DFT results

Compound, Space group, Case, Functional, Remark, Result
diamond cubic Si, Fd-3m, "vacancy of Si next to interstitial O, net spin 0 μB at charge 0 and 1 μB at charge -1", r2SCAN, "from an extrapolated curve; such barriers missed their lab check, and real ones can be far lower", "classical electron capture barrier at charge 0 from the configuration coordinate diagram 0.00 eV; classical barrier to hole trapping by the defect in charge state -1, from configuration-coordinate curves 1.28 eV"
monoclinic HfO2, P21/c, "Ir on Hf's site, net spin 3 μB at charge +2 and 2 μB at charge +1, in a metastable form at charge +1", HISS, "the spin is unsure; the carrier changes its orbital on the way; the host also self-traps holes; such barriers missed their lab check, and real ones can be far lower", "classical barrier to hole trapping by the defect in charge state +1, from configuration-coordinate curves 0.02 eV; non-radiative hole-capture barrier by Marcus theory, starting from charge state +1 0.01 eV"
β-trisilicon tetranitride, P63/m, "Os_Si defect, N↑ − N↓ equivalent to 1 μB at q = -3 and 2 μB at q = -4", HISS, "one charge is never the lowest (negative U); the spin is unsure; an unsure charge correction; such barriers missed their lab check, and real ones can be far lower", "classical electron capture barrier at charge -3 from the configuration coordinate diagram 0.01 eV; activation barrier for capture of an electron at charge -3, Marcus model 0.00 eV"
monoclinic indium gallium zinc oxide (InGaZnO4), P2/m, "P_O defect, ordered-cation cell, O site, neighbours 3 In + 1 Zn, d_avg = 2.12 Å, M = 0 μB (q = +7), M = 1 μB (q = +6), metastable at q = +7", HSE06, "it has rearranged away from the named sites; one charge is never the lowest (negative U); an unsure charge correction; one vibration describes it poorly; such barriers missed their lab check, and real ones can be far lower", "classical barrier to hole trapping by the defect in charge state +6, from configuration-coordinate curves 0.15 eV"
β-Ga2O3, C2/m, "As on O's site, on the O site with 3 Ga neighbours at a mean 1.91 Å, net spin 0 μB at charge +1 and 1 μB at charge 0, in a metastable form at charge +1", HSE06, "a lower electronic state was found; one charge is never the lowest (negative U); one vibration describes it poorly; such barriers missed their lab check, and real ones can be far lower", classical electron capture barrier at charge +1 from the configuration coordinate diagram 0.13 eV
alpha-quartz silicon(IV) oxide, P3221, "Te_O defect, N↑ − N↓ equivalent to 1 μB at q = +3 and 2 μB at q = +2", r2SCAN, "it has rearranged away from the named sites; a lower electronic state was found; an unsure charge correction; one charge would lose its carrier to a band; such barriers missed their lab check, and real ones can be far lower", "classical barrier to hole trapping by the defect in charge state +2, from configuration-coordinate curves 0.68 eV"
wurtzite gallium mononitride, -, "v_N-Sn_Ga complex, N↑ − N↓ equivalent to 1 μB at q = +1 and 0 μB at q = 0", DD-r2SCAN, "a lower electronic state was found; from an extrapolated curve; such barriers missed their lab check, and real ones can be far lower", classical electron capture barrier at charge +1 from the configuration coordinate diagram 0.00 eV
corundum (aluminum(III) oxide), -, "Os_Al defect, N↑ − N↓ equivalent to 3 μB at q = +2 and 2 μB at q = +1", r2SCAN, "such barriers missed their lab check, and real ones can be far lower", "classical barrier to hole trapping by the defect in charge state +1, from configuration-coordinate curves 0.13 eV; non-radiative hole-capture barrier by Marcus theory, starting from charge state +1 0.12 eV"
4H-carborundum, -, "Ta_i defect, N↑ − N↓ equivalent to 0 μB at q = +3 and 1 μB at q = +2", r2SCAN, "from an extrapolated curve; such barriers missed their lab check, and real ones can be far lower", classical electron capture barrier at charge +3 from the configuration coordinate diagram 1.50 eV